crystal & system & functional & remark & soft-mode wavenumber along a [1/cm] & soft TO mode frequency for E ∥ b [1/cm] & soft-mode frequency along the c axis [1/cm] & proportion of the ionic dielectric response along a arising from the soft phonon & proportion of the ionic dielectric response along b arising from the soft phonon & ratio of the soft-mode dielectric strength to the ionic permittivity along c \\
\hline
perovskite BaZrO$_{3}$ with 1 In and 1 Nb both substituting for Zr per 8 formula units & minimum-energy configuration among those sampled, fully optimized, P-1 symmetry, a ≤ b ≤ c in pseudocubic notation & GGA-PBEsol & the same calculation in r2SCAN+rVV10 missed its lab check; its symmetry isn't settled & 82 & 105 & 86 & 0.11 & 0.51 & 0.19 \\
SrHfO$_{3}$ perovskite with 1 W on Hf sites and 1 strontium vacancy per 8 f.u. & lowest-energy configuration found, zero stress, space group P1, pseudocubic axes with a ≤ b ≤ c & DFT-LDA & the same calculation in r2SCAN+rVV10 missed its lab check; the cell is polar, so this may be a frozen ferroelectric's response & 70 & 215 & 168 & 0.09 & 0.09 & 0.08 \\
perovskite-phase CaTiO$_{3}$ with Bi occupying 4 of the Ca sites and Sc occupying 4 of the Ti sites in 8 formula units & Cc structure, single quasi-random supercell, no applied stress, pseudo-cubic axes a, b, c from shortest to longest & r2SCAN+rVV10 & this method missed its lab check; the perovskite cell's tilts and polarity may come from its cation order; the cell is polar, so this may be a frozen ferroelectric's response & 62 & 62 & 56 & 0.11 & 0.11 & 0.15 \\
Ruddlesden-Popper Sr5Ti4O13 with 4 Ca for Sr in 2 formula units & lowest arrangement found, stress-free, space group C2221, the ideal Ruddlesden-Popper cell's axes a ≤ b & r2SCAN+rVV10 & this method missed its lab check & 71 & 71 & 173 & 0.10 & 0.10 & 0.14 \\
perovskite SrZrO3 with 2 Na for Sr and 1 O vacancy in 8 formula units & lowest arrangement found, stress-free, space group Pm, pseudocubic axes a ≤ b ≤ c & GGA-PBEsol & the same calculation in r2SCAN+rVV10 missed its lab check; the cell is polar, so this may be a frozen ferroelectric's response & 76 & 206 & 97 & 0.20 & 0.15 & 0.12 \\
rutile TiO$_{2}$/ZrO$_{2}$ (101) superlattice & layer thicknesses of 2 and 2 cation planes, stress-free P21/c structure, axes labeled as in ideal rutile & DFT-LDA & the same calculation in r2SCAN+rVV10 missed its lab check; undoped rutile TiO2 comes out much too soft & 186 & 82 & 88 & 0.82 & 0.30 & 0.16 \\
Mg/Sb co-substituted rutile TiO$_{2}$ (4 Mg and 8 Sb per 12 f.u., each replacing one Ti) & lowest-energy configuration found, zero stress, space group P42/mnm, axes of the ideal rutile cell with a ≤ b & GGA-PBEsol & the same calculation in r2SCAN+rVV10 missed its lab check; undoped rutile TiO2 comes out much too soft & 251 & 251 & 473 & 0.23 & 0.23 & 0.94 \\
perovskite BaTiO$_{3}$ with 1 La and 1 Li both substituting for Ba per 8 formula units & minimum-energy configuration among those sampled, fully optimized, P4mm symmetry, a ≤ b ≤ c in pseudocubic notation & GGA-PBEsol & the same calculation in r2SCAN+rVV10 missed its lab check; the cell is polar, so this may be a frozen ferroelectric's response & 38 & 38 & 72 & 0.92 & 0.92 & 0.25 \\
Zn/Ta co-substituted rutile TiO$_{2}$ (4 Zn and 8 Ta per 12 f.u., each replacing one Ti) & lowest-energy configuration found, zero stress, space group P42/mnm, axes of the ideal rutile cell with a ≤ b & GGA-PBEsol & the same calculation in r2SCAN+rVV10 missed its lab check; undoped rutile TiO2 comes out much too soft & 151 & 151 & 204 & 0.19 & 0.19 & 0.16 \\
perovskite-type SrTiO$_{3}$ in which lead replaces 4 of the strontium atoms in 8 formula units & single SQS, zero stress, space group P42mc, pseudocubic axes a ≤ b ≤ c & r2SCAN+rVV10 & this method missed its lab check; the cell is polar, so this may be a frozen ferroelectric's response; omits the quantum motion that keeps real SrTiO3 non-polar & 65 & 65 & 103 & 0.16 & 0.16 & 0.14 \\